With r²SCAN, we obtain for an O atom (neighbours Ga at 1.90 Å (which has 4 O), Zn at 2.14 Å (4 O), In at 2.18 Å (4 O), Zn at 2.22 Å (4 O); 2.51 Å from the defect) at an O vacancy (charge +2; the missing O was bonded to 1 Ga and 3 Zn; nearest metals Zn at 2.1 Å, Zn at 2.1 Å, Ga at 2.1 Å, Zn at 2.3 Å and Ga at 3.1 Å) in amorphous InGaZnO4 (remark: such values missed their lab check; a learned potential made the glass; the sign means little, as η is near 1) a ¹⁷O quadrupolar coupling constant C_Q of -2.46 MHz and a quadrupolar asymmetry of 0.99.
Calculations on the reaction Si-N + H2 → Si-H + H-N of one molecule with one Si-N bond in Si<sub>2</sub>N<sub>2</sub>O glass (one 1.88 Å bond screened for low saddle-point and product energies, nearest neighbours 4 N for the attacked Si and 3 Si for the leaving N, whose remaining bonds lie 89° and 156° from this one) with transition-state theory on r²SCAN+rVV10 (remark: not checked against measurements; a learned potential made the glass; no tunnelling or back reaction) yield a log10 of the pre-exponential factor in s⁻¹ at 900 °C, including the zero-point contribution of 12.7.
With r²SCAN+rVV10, we obtain for the reaction Mo(NMe2)4 → C8H23MoN4* + H* (by C-H scission, on the surface's metal atoms; Mo(NMe2)4 = tetrakis(dimethylamido)molybdenum) on clean TiN(100) (slab cell with a surface area of 1.16 nm²) (remark: this method missed its lab check on barriers; crowded by its periodic images; the path was followed in a higher electronic state) an E<sub>TS</sub> − E<sub>IS</sub>, with the adsorbed state as initial state (IS) of 0.31 eV and a transition-state energy relative to the separated reactants of -2.96 eV.
With r²SCAN+rVV10, we obtain for polar orthorhombic (Pca21) HfO2 with Gd on 12.5% of the cation sites, Ti on 6.25% of the cation sites and compensating vacancies on 3.12% of the O sites (stress-free, one quasi-random Hf26Gd4Ti2O62 cell, uniform polarization reversal through the tetragonal structure) (remark: not checked against measurements; the polar phase is strongly distorted; the tetragonal structure is distorted; the reversed state isn't stable) a ΔE‡ to reach the t phase of 41.6 meV per formula unit.
With scalar-relativistic MP2, we obtain for an isolated system of one neutral nitrogen atom and one neutral cadmium atom (lowest state found, classical two-body scattering using the repulsive portion of V(R), COM collision energy) (remark: not checked against measurements) a σ<sub>m</sub> at 100 eV of 2.74 Å², a σ<sub>m</sub> at 300 eV of 1.59 Å², a σ<sub>m</sub> at 1000 eV of 0.799 Å² and a σ<sub>m</sub> at 3000 eV of 0.357 Å².
Calculations on Si_ad on Si-terminated RhSi(001) (MnP type) (ideal surface with the energetically preferred termination) with RPBE + transition-state theory with r²SCAN vibrations (remark: the same calculation in r2SCAN missed its lab check on pure metals' adatoms; its lowest form is Si vacancy plus 2 × Si adatom; a lower path may exist; a lower form of the defect may exist; this ideal face wouldn't be stable in equilibrium) yield a log10 D<sub>defect</sub> (cm²/s) at 300 °C, ⊥ [010] of -11.6.
With optB88-vdW//rev-vdW-DF2, we obtain for the reaction cod* + O* → cyclo[CH2CH2CHCHCH2CHCHCH]* + OH* on Rh(111) (cod: 1,5-cyclooctadiene) (remark: not checked against measurements) a ΔE of reaction with adsorbates at infinite separation of -0.29 eV.
Calculations on gaseous ZnMe(NiPr2)⁺ (doublet, cation of: (diisopropylamido)(methyl)zinc) with ωB97X-D3(BJ) yield a central atom–ligand distance d(Zn–C) of 1.914 Å, a Zn–N interatomic distance of 1.939 Å and a C-Zn-N bond angle of 180 °.
With r²SCAN, we obtain for pseudomorphic Al<sub>0.25</sub>Ga<sub>0.75</sub>N on GaN(0001) (interface 1, Ga-face GaN(0001)/Al<sub>0.25</sub>Ga<sub>0.75</sub>N) (remark: the alloy is an ordered stand-in; not checked against measurements) a conduction band offset (CBM of Al0.25Ga0.75N less that of GaN) of 0.32 eV.
Calculations on gaseous TaCl4(OCH2CF3) (name: tetrachloro(2,2,2-trifluoroethoxo)tantalum) with ωB97X-D3(BJ) yield a net atomic charge of tantalum in the Hirshfeld scheme of 0.65 e, an algebraically smallest Hirshfeld charge of an individual chlorine atom of -0.18 e, a Hirshfeld charge of the most positive chlorine atom of -0.11 e and a Hirshfeld charge on the 2,2,2-trifluoroethoxo ligand of -0.11 e.
With HSE06 on r²SCAN+rVV10 geometries, we obtain for an anatase TiO<sub>2</sub> supercell of 8 formula units with 2 In and 1 W substituting for Ti (lowest-energy configuration found, zero stress, space group P1) (remark: not checked against measurements) a calculated energy band gap of 3.74 eV.
With RPBE ΔSCF on r²SCAN+rVV10 geometries, we obtain for a surface Ru atom (bonded to 9 Ru, and to Cl of the adsorbate; level with the adsorbate-free surface's top heavy atom; one of 3 alike) beside reacted SiCl2 (split into ClSi (on Ru) and Cl (on Ru)) on bare Ru(0001) (coverage 0.99 per nm²) (remark: its lab check passed, but had no case like this; other products may be lower) a Ru 3d5/2 core-level binding energy (CLBE, Fermi-level reference, aligned to one measured peak) of 279.76 eV and a ruthenium 3d5/2 core-electron binding energy shift (ΔCEBE) from the same level in the substrate of -0.24 eV.
Calculations on Ir (Fm-3m) (under a constant hydrostatic pressure of 4 GPa, in tension along [100], other stresses relaxed, stress and strain counted from the hydrostatic state) with r²SCAN yield an interatomic distance for the most elongated Ir–Ir neighbor pair under 0% tensile strain of 2.708 Å, an interatomic distance for the most elongated Ir–Ir neighbor pair under 1% tensile strain of 2.718 Å, an interatomic distance for the most elongated Ir–Ir neighbor pair under 2.5% tensile strain of 2.734 Å, an interatomic distance for the most elongated Ir–Ir neighbor pair under 5% tensile strain of 2.760 Å, an interatomic distance for the most elongated Ir–Ir neighbor pair under 7.5% tensile strain of 2.789 Å and an interatomic distance for the most elongated Ir–Ir neighbor pair under 10% tensile strain of 2.817 Å.
With ωB97M-V//ωB97X-D3(BJ), we obtain for the reaction YOBr⁺(g) → YBr⁺(g) + O(g) (remark: not checked against measurements) a D(0 K) of 4.31 eV.
Calculations on an isolated system of one neutral calcium atom and one neutral selenium atom (head-on approach along the lowest potential curve found, at the stated c.m. energy) with scalar-relativistic CCSD(T) (remark: not checked against measurements; less sure, as one determinant describes the pair poorly) yield a minimum approach distance at an energy of 30 eV of 1.348 Å.
Calculations on the Mo (bcc) grain boundary (Σ3, twist, (110) plane) with Ta solute (one solute per 0.84 nm² of boundary area) with r²SCAN (remark: not checked against measurements) yield a surface binding energy of the solute relative to a substitutional site in bulk Mo, negative for binding, at the most stable site on either fracture surface of 0.02 eV.